Relaxed structures from a DFT study of these cases, among others:
- the reaction HF(g) → HF(surface, split or whole) on AlN(10-10), with one OH on each top Al and one H on each top N, after adsorbing 1.1 HF per nm²
- the removal of one surface atom as NH3(g) on AlN(10-10), with one OH on each top Al and one H on each top N, after adsorbing 1.1 HF per nm²
- the reaction HF(g) → HF(surface, split or whole) on AlN(10-10), with one OH on each top Al and one H on each top N, after adsorbing 2.2 HF per nm²
- the removal of one surface atom as NH3(g) on AlN(10-10), with one OH on each top Al and one H on each top N, after adsorbing 2.2 HF per nm²
- the reaction HF(g) → HF(surface, split or whole) on AlN(10-10), with one OH on each top Al and one H on each top N, after adsorbing 4.3 HF per nm²
- the removal of one surface atom as AlF3(g) on AlN(10-10), with one OH on each top Al and one H on each top N, after adsorbing 4.3 HF per nm²
- the removal of one surface atom as NH3(g) on AlN(10-10), with one OH on each top Al and one H on each top N, after adsorbing 4.3 HF per nm²
- the reaction HF(g) → HF(surface, split or whole) on AlN(10-10), with one OH on each top Al and one H on each top N, after adsorbing 6.5 HF per nm²

They can include metastable forms and reference structures, such as a clean host or a free molecule. Learned potentials proposed many of the starting structures, and made any amorphous part.

The surface at one coverage (Al48FH25N48O12), relaxed in r2SCAN+rVV10 with the first 66 atoms held:
134
Lattice="10.556 0 0 -4.6852 8.7729 0 0 0 33" pbc="T T F"
H 3.759 1.331 2
H 6.495 2.793 2.001
H -1.322 4.256 2
H 1.415 5.717 2.001
H 4.154 7.18 2
H -3.665 8.642 2.001
O 1.744 0.235 2.521
O 4.482 1.697 2.521
O 7.219 3.159 2.521
O -0.599 4.622 2.521
O 2.139 6.083 2.521
O 4.877 7.546 2.521
H 8.129 1.276 3.295
H 0.311 2.738 3.295
H 3.049 4.2 3.295
H 5.787 5.662 3.295
H -2.032 7.125 3.295
H 0.706 8.587 3.295
Al 1.777 6.558 4.15
Al 1.382 0.71 4.15
N 8.305 0.917 4.241
Al 4.12 2.172 4.15
N 0.487 2.38 4.241
Al 6.857 3.634 4.15
N 3.225 3.842 4.241
Al -0.961 5.096 4.15
N 5.963 5.304 4.241
N -1.856 6.766 4.241
Al 4.515 8.021 4.15
N 0.882 8.228 4.241
Al 6.636 0.75 5.088
N 3.014 0.944 5.072
Al -1.182 2.212 5.088
N 5.751 2.406 5.072
Al 1.556 3.675 5.088
N 8.489 3.868 5.072
Al 4.293 5.137 5.088
N 0.671 5.33 5.072
Al -3.525 6.599 5.088
N 3.409 6.792 5.072
Al -0.787 8.061 5.088
N -4.409 8.254 5.072
Al 0 -0.001 6.861
N 6.924 0.212 6.869
Al 2.738 1.462 6.861
N -0.894 1.675 6.868
Al 5.475 2.924 6.861
N 1.844 3.137 6.868
Al -2.343 4.386 6.861
N 4.582 4.599 6.869
Al 0.395 5.848 6.861
N -3.237 6.061 6.869
Al 3.133 7.31 6.861
N -0.499 7.523 6.869
Al 5.278 0.001 7.768
N 1.645 0.212 7.762
Al 8.015 1.463 7.768
N 4.383 1.675 7.762
Al 0.197 2.925 7.768
N 7.121 3.137 7.762
Al 2.935 4.387 7.768
N -0.697 4.599 7.762
Al 5.673 5.849 7.768
N 2.041 6.061 7.762
Al -2.145 7.311 7.768
N 4.778 7.523 7.762
Al 1.365 0.728 9.549
Al -0.974 5.117 9.547
N 8.293 0.945 9.567
Al 4.109 2.195 9.55
N 0.471 2.402 9.562
Al 6.845 3.647 9.56
N 3.209 3.867 9.559
N 5.951 5.33 9.564
Al 1.77 6.584 9.55
N -1.866 6.796 9.56
Al 4.497 8.041 9.552
N 0.875 8.255 9.562
N 3.016 0.945 10.44
N 5.739 2.401 10.448
N -2.063 3.879 10.433
N 0.681 5.335 10.437
N 6.139 8.248 10.448
Al 6.646 0.74 10.47
Al -1.178 2.205 10.469
Al 1.562 3.654 10.451
Al 4.305 5.107 10.457
Al -3.507 6.577 10.458
N 3.414 6.787 10.462
Al -0.774 8.045 10.452
Al -0.001 0.028 12.224
Al 2.716 1.471 12.215
Al 0.363 5.854 12.209
Al 3.124 7.327 12.24
N 6.93 0.207 12.266
N -0.874 1.679 12.278
Al 5.531 2.932 12.267
N 1.833 3.123 12.251
Al 8.188 4.363 12.251
N 4.577 4.585 12.251
N -3.213 6.068 12.267
N -0.506 7.513 12.252
O 1.671 0.158 12.884
O -0.668 4.546 12.877
N 4.375 1.629 13.075
N 7.144 3.142 13.074
Al 5.704 5.791 13.112
N 2.03 6.016 13.074
Al -2.15 7.342 13.147
N 4.824 7.48 13.087
Al 7.984 1.533 13.162
Al 0.187 2.964 13.15
Al 2.945 4.351 13.154
Al 0.604 8.744 13.167
H 4.21 1.977 14.026
H 1.832 6.349 14.024
H 4.651 7.806 14.042
F 8.302 0.92 14.728
O 0.562 2.725 14.824
O 3.31 3.923 14.807
O -2.015 7.029 14.839
O 0.77 8.167 14.804
N 5.823 5.374 14.994
H 6.659 4.824 15.179
H -1.164 7.261 15.23
H 2.552 3.561 15.285
H 5.003 4.814 15.266
H 1.414 8.587 15.379
H -0.14 2.673 15.474
H 5.852 6.25 15.556
H 10.142 0.107 15.824
H -3.614 8.164 15.804
N 5.987 8.077 16.152
H 6.033 8.154 17.161

The surface at one coverage (Al48FH25N48O12), relaxed in r2SCAN+rVV10 with the first 66 atoms held:
134
Lattice="10.556 0 0 -4.6852 8.7729 0 0 0 33" pbc="T T F"
H 3.759 1.331 2
H 6.495 2.793 2.001
H -1.322 4.256 2
H 1.415 5.717 2.001
H 4.154 7.18 2
H -3.665 8.642 2.001
O 1.744 0.235 2.521
O 4.482 1.697 2.521
O 7.219 3.159 2.521
O -0.599 4.622 2.521
O 2.139 6.083 2.521
O 4.877 7.546 2.521
H 8.129 1.276 3.295
H 0.311 2.738 3.295
H 3.049 4.2 3.295
H 5.787 5.662 3.295
H -2.032 7.125 3.295
H 0.706 8.587 3.295
Al 1.777 6.558 4.15
Al 1.382 0.71 4.15
N 8.305 0.917 4.241
Al 4.12 2.172 4.15
N 0.487 2.38 4.241
Al 6.857 3.634 4.15
N 3.225 3.842 4.241
Al -0.961 5.096 4.15
N 5.963 5.304 4.241
N -1.856 6.766 4.241
Al 4.515 8.021 4.15
N 0.882 8.228 4.241
Al 6.636 0.75 5.088
N 3.014 0.944 5.072
Al -1.182 2.212 5.088
N 5.751 2.406 5.072
Al 1.556 3.675 5.088
N 8.489 3.868 5.072
Al 4.293 5.137 5.088
N 0.671 5.33 5.072
Al -3.525 6.599 5.088
N 3.409 6.792 5.072
Al -0.787 8.061 5.088
N -4.409 8.254 5.072
Al 0 -0.001 6.861
N 6.924 0.212 6.869
Al 2.738 1.462 6.861
N -0.894 1.675 6.868
Al 5.475 2.924 6.861
N 1.844 3.137 6.868
Al -2.343 4.386 6.861
N 4.582 4.599 6.869
Al 0.395 5.848 6.861
N -3.237 6.061 6.869
Al 3.133 7.31 6.861
N -0.499 7.523 6.869
Al 5.278 0.001 7.768
N 1.645 0.212 7.762
Al 8.015 1.463 7.768
N 4.383 1.675 7.762
Al 0.197 2.925 7.768
N 7.121 3.137 7.762
Al 2.935 4.387 7.768
N -0.697 4.599 7.762
Al 5.673 5.849 7.768
N 2.041 6.061 7.762
Al -2.145 7.311 7.768
N 4.778 7.523 7.762
Al 1.376 0.736 9.544
Al 4.098 2.192 9.543
Al 6.838 3.656 9.532
Al 4.507 8.045 9.529
N 8.294 0.943 9.558
N 0.477 2.415 9.573
N 3.203 3.871 9.572
Al -0.953 5.12 9.577
N 5.952 5.331 9.562
Al 1.748 6.562 9.576
N -1.867 6.789 9.569
N 0.867 8.25 9.567
Al 6.646 0.729 10.444
N 3.023 0.932 10.433
N 5.751 2.402 10.421
N 8.471 3.862 10.417
N 3.426 6.804 10.407
N -4.403 8.25 10.42
Al 9.378 2.196 10.454
Al 1.546 3.695 10.488
Al 4.305 5.124 10.455
N 0.653 5.359 10.534
Al -3.507 6.576 10.461
Al -0.764 8.011 10.486
Al 10.548 0.002 12.183
Al 2.732 1.486 12.192
Al 5.478 2.934 12.189
Al 8.183 4.377 12.185
Al 3.158 7.331 12.173
N 6.925 0.2 12.261
N 9.651 1.629 12.257
N 1.851 3.128 12.285
N 4.628 4.584 12.257
N -3.219 6.055 12.291
N -0.505 7.523 12.326
Al 0.401 5.842 12.533
O 1.659 0.185 12.846
O -0.732 4.412 12.832
O 2.218 5.981 12.804
O 4.419 1.621 12.852
O 7.141 3.057 12.879
O 4.826 7.461 12.869
Al 5.265 0.043 13.127
Al 8.013 1.46 13.191
Al 0.185 2.883 13.164
Al 2.988 4.376 13.183
Al 5.678 5.865 13.186
Al -2.179 7.366 13.208
N 0.421 5.82 14.637
F 0.732 8.641 14.787
N 3.211 4.016 14.917
N 8.197 1.191 14.957
N 0.406 2.706 14.95
H 0.591 4.873 14.99
N 5.892 5.689 14.962
H -0.509 6.111 14.986
N -2.041 7.177 14.999
H 1.108 6.435 15.061
H 8.986 0.672 15.316
H 1.103 2.061 15.302
H 4.107 4.005 15.375
H 6.506 5.002 15.377
H 7.383 0.933 15.5
H -0.444 2.561 15.485
H 2.488 3.654 15.519
H -2.909 6.955 15.474
H -1.522 7.868 15.528
H 5.123 5.86 15.594

The surface at one coverage (Al48F2H26N48O12), relaxed in r2SCAN+rVV10 with the first 66 atoms held:
136
Lattice="10.556 0 0 -4.6852 8.7729 0 0 0 33" pbc="T T F"
H 3.759 1.331 2
H 6.495 2.793 2.001
H -1.322 4.256 2
H 1.415 5.717 2.001
H 4.154 7.18 2
H -3.665 8.642 2.001
O 1.744 0.235 2.521
O 4.482 1.697 2.521
O 7.219 3.159 2.521
O -0.599 4.622 2.521
O 2.139 6.083 2.521
O 4.877 7.546 2.521
H 8.129 1.276 3.295
H 0.311 2.738 3.295
H 3.049 4.2 3.295
H 5.787 5.662 3.295
H -2.032 7.125 3.295
H 0.706 8.587 3.295
Al 1.777 6.558 4.15
Al 1.382 0.71 4.15
N 8.305 0.917 4.241
Al 4.12 2.172 4.15
N 0.487 2.38 4.241
Al 6.857 3.634 4.15
N 3.225 3.842 4.241
Al -0.961 5.096 4.15
N 5.963 5.304 4.241
N -1.856 6.766 4.241
Al 4.515 8.021 4.15
N 0.882 8.228 4.241
Al 6.636 0.75 5.088
N 3.014 0.944 5.072
Al -1.182 2.212 5.088
N 5.751 2.406 5.072
Al 1.556 3.675 5.088
N 8.489 3.868 5.072
Al 4.293 5.137 5.088
N 0.671 5.33 5.072
Al -3.525 6.599 5.088
N 3.409 6.792 5.072
Al -0.787 8.061 5.088
N -4.409 8.254 5.072
Al 0 -0.001 6.861
N 6.924 0.212 6.869
Al 2.738 1.462 6.861
N -0.894 1.675 6.868
Al 5.475 2.924 6.861
N 1.844 3.137 6.868
Al -2.343 4.386 6.861
N 4.582 4.599 6.869
Al 0.395 5.848 6.861
N -3.237 6.061 6.869
Al 3.133 7.31 6.861
N -0.499 7.523 6.869
Al 5.278 0.001 7.768
N 1.645 0.212 7.762
Al 8.015 1.463 7.768
N 4.383 1.675 7.762
Al 0.197 2.925 7.768
N 7.121 3.137 7.762
Al 2.935 4.387 7.768
N -0.697 4.599 7.762
Al 5.673 5.849 7.768
N 2.041 6.061 7.762
Al -2.145 7.311 7.768
N 4.778 7.523 7.762
Al 6.847 3.651 9.549
Al -0.971 5.125 9.549
Al 1.758 6.582 9.548
Al 4.5 8.044 9.547
Al 1.366 0.735 9.551
N 8.29 0.942 9.559
Al 4.106 2.185 9.553
N 0.466 2.406 9.561
N 3.212 3.862 9.559
N 5.953 5.329 9.56
N -1.863 6.801 9.565
N 0.874 8.259 9.563
N 3.01 0.94 10.449
N -2.063 3.877 10.435
Al 4.305 5.109 10.446
Al -3.512 6.589 10.449
N 3.41 6.778 10.434
Al 6.657 0.722 10.484
Al 9.37 2.191 10.475
N 5.753 2.401 10.45
Al 1.559 3.656 10.455
N 0.67 5.336 10.457
Al -0.761 8.049 10.484
N -4.412 8.263 10.454
Al 10.493 0.048 12.229
Al 2.715 1.468 12.224
Al 5.49 2.928 12.228
N 1.84 3.133 12.235
Al 8.204 4.387 12.21
Al 0.386 5.894 12.238
N 7.313 6.047 12.248
Al 3.13 7.332 12.201
N 6.962 0.192 12.266
N 9.606 1.689 12.273
N 4.604 4.593 12.26
N -0.479 7.556 12.277
O 7.152 3.123 12.925
O 4.803 7.461 12.893
N 1.616 0.172 13.075
N 4.373 1.667 13.068
N -0.697 4.574 13.076
Al 5.659 5.886 13.072
N 2.09 6.028 13.066
Al 0.206 2.898 13.164
Al 2.949 4.344 13.161
Al -2.123 7.293 13.157
Al 5.363 0.046 13.343
Al 7.913 1.472 13.35
H 1.466 0.529 14.025
H 4.213 2.067 14.001
H -0.89 4.917 14.024
H 1.853 6.362 14.007
F 6.484 1.206 14.506
F 8.892 1.177 14.751
O 0.724 2.546 14.794
O 3.312 3.909 14.805
O -2.055 6.697 14.798
O 0.506 7.825 14.82
N 5.829 5.624 14.966
H 2.57 3.474 15.248
H -1.245 7.015 15.228
H 0.037 2.154 15.341
H 5.568 4.684 15.26
H 6.793 5.838 15.259
H 5.17 6.274 15.476
H 0.901 8.276 15.571
H 3.893 8.283 15.733
H 3 6.931 16.015
N 3.901 7.367 16.184
H 3.958 7.528 17.183

The surface at one coverage (Al48F2H26N48O12), relaxed in r2SCAN+rVV10 with the first 66 atoms held:
136
Lattice="10.556 0 0 -4.6852 8.7729 0 0 0 33" pbc="T T F"
H 3.759 1.331 2
H 6.495 2.793 2.001
H -1.322 4.256 2
H 1.415 5.717 2.001
H 4.154 7.18 2
H -3.665 8.642 2.001
O 1.744 0.235 2.521
O 4.482 1.697 2.521
O 7.219 3.159 2.521
O -0.599 4.622 2.521
O 2.139 6.083 2.521
O 4.877 7.546 2.521
H 8.129 1.276 3.295
H 0.311 2.738 3.295
H 3.049 4.2 3.295
H 5.787 5.662 3.295
H -2.032 7.125 3.295
H 0.706 8.587 3.295
Al 1.777 6.558 4.15
Al 1.382 0.71 4.15
N 8.305 0.917 4.241
Al 4.12 2.172 4.15
N 0.487 2.38 4.241
Al 6.857 3.634 4.15
N 3.225 3.842 4.241
Al -0.961 5.096 4.15
N 5.963 5.304 4.241
N -1.856 6.766 4.241
Al 4.515 8.021 4.15
N 0.882 8.228 4.241
Al 6.636 0.75 5.088
N 3.014 0.944 5.072
Al -1.182 2.212 5.088
N 5.751 2.406 5.072
Al 1.556 3.675 5.088
N 8.489 3.868 5.072
Al 4.293 5.137 5.088
N 0.671 5.33 5.072
Al -3.525 6.599 5.088
N 3.409 6.792 5.072
Al -0.787 8.061 5.088
N -4.409 8.254 5.072
Al 0 -0.001 6.861
N 6.924 0.212 6.869
Al 2.738 1.462 6.861
N -0.894 1.675 6.868
Al 5.475 2.924 6.861
N 1.844 3.137 6.868
Al -2.343 4.386 6.861
N 4.582 4.599 6.869
Al 0.395 5.848 6.861
N -3.237 6.061 6.869
Al 3.133 7.31 6.861
N -0.499 7.523 6.869
Al 5.278 0.001 7.768
N 1.645 0.212 7.762
Al 8.015 1.463 7.768
N 4.383 1.675 7.762
Al 0.197 2.925 7.768
N 7.121 3.137 7.762
Al 2.935 4.387 7.768
N -0.697 4.599 7.762
Al 5.673 5.849 7.768
N 2.041 6.061 7.762
Al -2.145 7.311 7.768
N 4.778 7.523 7.762
Al 1.371 0.724 9.547
Al 4.114 2.188 9.548
Al 6.845 3.665 9.548
Al -0.977 5.121 9.544
Al 1.765 6.583 9.545
Al 4.492 8.041 9.549
N 8.282 0.945 9.568
N 0.47 2.4 9.565
N 3.222 3.868 9.565
N 5.952 5.341 9.571
N -1.867 6.794 9.565
N 0.867 8.254 9.564
N 3.019 0.933 10.44
N 5.756 2.415 10.429
Al 1.576 3.65 10.439
N 0.678 5.315 10.416
N 6.14 8.256 10.428
Al 6.631 0.728 10.485
Al 9.37 2.195 10.455
N -2.069 3.883 10.454
Al 4.307 5.129 10.474
Al -3.504 6.59 10.487
N 3.399 6.802 10.456
Al -0.766 8.023 10.489
Al 2.759 1.448 12.214
Al 5.49 2.933 12.205
Al -2.357 4.465 12.236
Al 0.403 5.843 12.187
Al 3.077 7.339 12.247
Al 5.862 8.748 12.2
N 6.891 0.228 12.296
N 9.661 1.639 12.271
N 1.861 3.102 12.253
N 4.605 4.588 12.282
N -3.231 6.119 12.304
N -0.466 7.466 12.27
O 1.643 0.173 12.903
O 4.445 1.63 12.872
O 7.17 3.108 12.878
O -0.636 4.5 12.853
O 2.083 5.935 12.856
O 4.772 7.476 12.897
Al 0.198 2.92 13.06
Al 7.981 1.487 13.163
Al 2.956 4.362 13.173
Al 5.678 5.881 13.203
Al -2.036 7.401 13.394
Al 0.498 8.717 13.391
F -1.969 6.177 14.628
F 1.495 7.976 14.613
N -1.043 8.608 14.649
H 3.267 0.733 14.938
N 3.103 3.874 14.912
N 8.242 1.424 14.979
N 0.284 2.69 14.957
N 5.831 5.562 14.968
H -0.594 2.182 15.231
H 1.11 2.184 15.267
H 4.047 3.859 15.281
H 8.129 0.506 15.395
H 0.329 3.623 15.425
H 6.727 5.703 15.411
H 7.62 2.039 15.495
H -0.785 8.124 15.502
H 2.503 4.3 15.607
H 5.09 5.768 15.621
H 1.014 6.165 15.606
H -0.525 5.681 15.728
N 0.423 5.447 16.026
H 0.467 5.59 17.028

The surface at one coverage (Al48F2H26N48O12), relaxed in r2SCAN+rVV10 with the first 66 atoms held:
136
Lattice="10.556 0 0 -4.6852 8.7729 0 0 0 33" pbc="T T F"
H 3.759 1.331 2
H 6.495 2.793 2.001
H -1.322 4.256 2
H 1.415 5.717 2.001
H 4.154 7.18 2
H -3.665 8.642 2.001
O 1.744 0.235 2.521
O 4.482 1.697 2.521
O 7.219 3.159 2.521
O -0.599 4.622 2.521
O 2.139 6.083 2.521
O 4.877 7.546 2.521
H 8.129 1.276 3.295
H 0.311 2.738 3.295
H 3.049 4.2 3.295
H 5.787 5.662 3.295
H -2.032 7.125 3.295
H 0.706 8.587 3.295
Al 1.777 6.558 4.15
Al 1.382 0.71 4.15
N 8.305 0.917 4.241
Al 4.12 2.172 4.15
N 0.487 2.38 4.241
Al 6.857 3.634 4.15
N 3.225 3.842 4.241
Al -0.961 5.096 4.15
N 5.963 5.304 4.241
N -1.856 6.766 4.241
Al 4.515 8.021 4.15
N 0.882 8.228 4.241
Al 6.636 0.75 5.088
N 3.014 0.944 5.072
Al -1.182 2.212 5.088
N 5.751 2.406 5.072
Al 1.556 3.675 5.088
N 8.489 3.868 5.072
Al 4.293 5.137 5.088
N 0.671 5.33 5.072
Al -3.525 6.599 5.088
N 3.409 6.792 5.072
Al -0.787 8.061 5.088
N -4.409 8.254 5.072
Al 0 -0.001 6.861
N 6.924 0.212 6.869
Al 2.738 1.462 6.861
N -0.894 1.675 6.868
Al 5.475 2.924 6.861
N 1.844 3.137 6.868
Al -2.343 4.386 6.861
N 4.582 4.599 6.869
Al 0.395 5.848 6.861
N -3.237 6.061 6.869
Al 3.133 7.31 6.861
N -0.499 7.523 6.869
Al 5.278 0.001 7.768
N 1.645 0.212 7.762
Al 8.015 1.463 7.768
N 4.383 1.675 7.762
Al 0.197 2.925 7.768
N 7.121 3.137 7.762
Al 2.935 4.387 7.768
N -0.697 4.599 7.762
Al 5.673 5.849 7.768
N 2.041 6.061 7.762
Al -2.145 7.311 7.768
N 4.778 7.523 7.762
Al 1.377 0.737 9.543
Al 4.1 2.19 9.544
Al 6.839 3.656 9.534
Al 4.509 8.044 9.53
N 8.293 0.941 9.558
N 0.478 2.416 9.57
N 3.203 3.869 9.57
Al -0.953 5.121 9.578
N 5.949 5.329 9.561
Al 1.749 6.563 9.575
N -1.868 6.789 9.57
N 0.866 8.249 9.57
Al 6.647 0.727 10.445
N 3.024 0.931 10.435
Al 9.377 2.198 10.445
N 5.753 2.399 10.422
N 8.473 3.864 10.419
N 3.425 6.802 10.405
N -4.4 8.254 10.417
Al 1.548 3.697 10.482
Al 4.303 5.119 10.456
N 0.655 5.361 10.538
Al 7.043 6.575 10.462
Al -0.767 8.01 10.487
Al -0.003 0.005 12.185
Al 2.729 1.479 12.194
N 9.654 1.635 12.245
Al 5.484 2.93 12.192
Al 8.179 4.381 12.192
Al 3.164 7.33 12.172
N 6.924 0.197 12.267
N 1.846 3.122 12.277
N 4.619 4.567 12.254
N 7.316 6.046 12.286
N -0.51 7.525 12.335
Al 0.409 5.851 12.536
O -0.725 4.422 12.836
O 2.229 5.981 12.813
O 4.833 7.466 12.836
O 1.665 0.178 12.857
O 4.416 1.624 12.859
O 7.15 3.051 12.877
Al 5.261 0.05 13.123
Al 0.176 2.893 13.107
Al 8.021 1.447 13.189
Al 2.985 4.366 13.195
Al 5.644 5.864 13.19
Al -2.193 7.342 13.211
N 0.449 5.86 14.639
F 0.302 2.564 14.742
F 0.755 8.674 14.787
N 8.245 1.061 14.915
N 2.929 3.913 14.924
H 0.98 5.068 15.011
N 5.606 5.666 14.958
H -0.508 5.88 15.013
H 0.907 6.688 15.01
N -2.132 7.005 14.976
H 2.381 3.146 15.284
H 7.645 0.451 15.447
H 9.078 1.299 15.432
H -2.978 6.596 15.364
H 5.753 4.798 15.473
H 3.647 4.184 15.577
H 5.233 6.381 15.566
H -1.743 7.67 15.631
H 6.758 2.46 15.894
H 5.152 2.26 15.978
N 5.904 2.878 16.268
H 5.964 2.799 17.277

The surface at one coverage (Al48F4H28N48O12), relaxed in r2SCAN+rVV10 with the first 66 atoms held:
140
Lattice="10.556 0 0 -4.6852 8.7729 0 0 0 33" pbc="T T F"
H 3.759 1.331 2
H 6.495 2.793 2.001
H -1.322 4.256 2
H 1.415 5.717 2.001
H 4.154 7.18 2
H -3.665 8.642 2.001
O 1.744 0.235 2.521
O 4.482 1.697 2.521
O 7.219 3.159 2.521
O -0.599 4.622 2.521
O 2.139 6.083 2.521
O 4.877 7.546 2.521
H 8.129 1.276 3.295
H 0.311 2.738 3.295
H 3.049 4.2 3.295
H 5.787 5.662 3.295
H -2.032 7.125 3.295
H 0.706 8.587 3.295
Al 1.777 6.558 4.15
Al 1.382 0.71 4.15
N 8.305 0.917 4.241
Al 4.12 2.172 4.15
N 0.487 2.38 4.241
Al 6.857 3.634 4.15
N 3.225 3.842 4.241
Al -0.961 5.096 4.15
N 5.963 5.304 4.241
N -1.856 6.766 4.241
Al 4.515 8.021 4.15
N 0.882 8.228 4.241
Al 6.636 0.75 5.088
N 3.014 0.944 5.072
Al -1.182 2.212 5.088
N 5.751 2.406 5.072
Al 1.556 3.675 5.088
N 8.489 3.868 5.072
Al 4.293 5.137 5.088
N 0.671 5.33 5.072
Al -3.525 6.599 5.088
N 3.409 6.792 5.072
Al -0.787 8.061 5.088
N -4.409 8.254 5.072
Al 0 -0.001 6.861
N 6.924 0.212 6.869
Al 2.738 1.462 6.861
N -0.894 1.675 6.868
Al 5.475 2.924 6.861
N 1.844 3.137 6.868
Al -2.343 4.386 6.861
N 4.582 4.599 6.869
Al 0.395 5.848 6.861
N -3.237 6.061 6.869
Al 3.133 7.31 6.861
N -0.499 7.523 6.869
Al 5.278 0.001 7.768
N 1.645 0.212 7.762
Al 8.015 1.463 7.768
N 4.383 1.675 7.762
Al 0.197 2.925 7.768
N 7.121 3.137 7.762
Al 2.935 4.387 7.768
N -0.697 4.599 7.762
Al 5.673 5.849 7.768
N 2.041 6.061 7.762
Al -2.145 7.311 7.768
N 4.778 7.523 7.762
Al 1.377 0.735 9.546
Al 4.108 2.2 9.543
Al 6.841 3.664 9.543
Al -0.981 5.122 9.544
Al 1.752 6.575 9.543
N 8.297 0.937 9.562
N 0.485 2.416 9.568
N 3.221 3.876 9.566
N 5.951 5.335 9.57
N -1.878 6.792 9.57
Al 4.507 8.026 9.552
N 0.854 8.251 9.567
Al 6.642 0.73 10.438
N 3.021 0.958 10.442
Al -1.167 2.193 10.445
N 5.756 2.405 10.432
N 8.49 3.866 10.436
N 0.654 5.338 10.448
N 3.392 6.778 10.424
N -4.395 8.258 10.426
Al 1.583 3.677 10.473
Al 4.319 5.114 10.5
Al 7.04 6.571 10.508
Al -0.799 8.036 10.486
Al 0.007 0 12.198
N 6.914 0.198 12.245
Al 2.749 1.515 12.21
Al 5.483 2.951 12.205
Al 8.187 4.412 12.205
Al 0.346 5.87 12.225
Al 3.1 7.307 12.191
N -0.873 1.666 12.259
N 1.887 3.181 12.286
N 4.63 4.585 12.299
N 7.31 6.04 12.313
N -0.547 7.515 12.308
O 4.753 7.522 12.776
O 1.679 0.233 12.89
O 4.436 1.617 12.902
O 7.178 3.043 12.873
O -0.674 4.512 12.906
O 2.018 6.015 12.903
Al 5.258 0.005 13.102
Al 8.02 1.446 13.138
Al 0.226 2.944 13.085
Al 3.034 4.525 13.322
Al 5.625 5.946 13.444
Al -2.3 7.34 13.363
F 6.512 7.226 14.445
F 4.069 5.754 14.459
F 0.885 8.516 14.742
F 2.783 3.645 14.769
N 8.267 1.24 14.938
N 0.27 2.529 14.947
N 6.41 4.78 14.965
H 7.427 4.804 15.001
N -1.55 7.04 15.003
H 8.445 0.287 15.24
H 1.046 1.917 15.18
H -0.633 2.047 15.18
H 6.1 3.817 15.163
H -0.646 7.441 15.216
H 7.489 1.57 15.501
H 0.367 3.392 15.542
H 4.204 2.693 15.718
H 5.148 1.356 15.782
H 6.105 5.327 15.765
H -2.161 7.215 15.79
H -0.251 5.608 15.876
N 5.103 2.338 16.039
H 1.37 5.379 16.032
N 0.463 5.019 16.314
H 5.1 2.386 17.051
H 0.393 5.152 17.316
